diffusion of the pair of substitutional Ta and a vacancy on Al sites along the Σ3 (112)[1-10] symmetric tilt grain boundary in L12 Al3Sc by r2SCAN meta-GGA (remark: not checked against measurements) → point-defect segregation energy from bulk Al$_{3}$Sc (negative if exothermic) -1.76 eV